DFT results

[r2SCAN+rVV10] 5-atom Mg cluster adsorbed on H-passivated Si(100)-2×1, one H bonded to every dimer atom (remark: this method missed its lab check; reactions weren't searched for, so a lower one may exist): energy of the surface-bond-breaking configuration relative to the lowest-energy intact configuration = -1.02 eV